Calculated properties

At the DFT-LDA level, the (100) surface of Ti2Ni2GeSi (space group Pmn21) (3.6 Å film) shows a VBM depth below vacuum of 4.74 eV. According to DFT (PBEsol), the (001) surface of FeNi2 (space group P2/m) (6.0 Å film) has a density of electronic states g(E) within roughly 0.2 eV on either side of the Fermi level of 1.017 states/eV per atom, a degree of spin polarisation around E_F of -69.55 % and a maximum local spin moment of 2.847 μB. According to HSE06@PBE, In2TeSe (space group P3m1) has a computed lowest direct band-gap energy E_dir of 0.717 eV. According to DFT (PBEsol), substitutional Al on the Zn site in Zr₂PtZn (space group No. 99) (x_Al = 25%) has an a-axis length of 3.323 Å, a lattice constant c of 6.609 Å, an average nearest-neighbor distance at the 9-coordinate dopant site of 2.802 Å and a change in average atomic volume of 0.734 %. According to DFT (PBEsol), CSi₃ (space group No. 160) has a ΔE_f of 0.27 eV atom⁻¹. According to DFT (PBE), the neutral N vacancy in rock-salt YN (space group No. 225) (32-atom simulation cell) (remark: doubtful) has a net spin magnetic moment per cell of 0.173 μB and a maximum local spin moment of 0.004 μB. According to DFT-LDA, W substituting for Zr in HfZrAl (space group Ima2) (25% W) has an a-axis length of 5.208 Å, a unit cell dimension b of 6.553 Å, a lattice constant c of 6.546 Å, an average nearest-neighbor distance at the 15-coordinate dopant site of 3.137 Å and a change in average atomic volume of -3.996 %. At the r2SCAN meta-GGA level, a neutral Mn-on-Rh antisite defect in LiMnRhO₄ (space group No. 74) (28-atom simulation cell) shows a net spin magnetic moment per cell of 14.06 μB and a maximum local spin moment of 2.757 μB. According to AM05, the neutral O vacancy (next to 2 H) in szomolnokite (H₂FeSO₅) (space group No. 15) (36-atom simulation cell) (remark: not the ground state) has a net spin magnetic moment per cell of 16 μB and a maximum local spin moment of 3.611 μB. According to DFT (PBE), substitutional S on the P site (site 4 of 4) in Ga₃P₂Sb (space group No. 156) (substitution level 1/12) has an a-axis length of 4.073 Å, a lattice constant c of 19.99 Å, an average nearest-neighbor distance at the 4-coordinate dopant site of 2.547 Å and a change in average atomic volume of 0.736 %. At the DFT (PBE) level, substitutional Bi on the vanadium site in VO₂(R) (+2.4% equibiaxial strain parallel to (001), Bi doping level 12.5%) shows a density of electronic states g(E) within roughly 0.4 eV on either side of the Fermi level of 0.424 states/eV per atom, a degree of spin polarisation around E_F of 85.38 %, a net spin magnetic moment per cell of 5.998 μB and a maximum local spin moment of 1.124 μB. At the DFT (PBEsol) level, substitutional Si on the Hf site in monoclinic HfO₂ (substitution level 1/8) shows a substitution energy of 4.16 eV.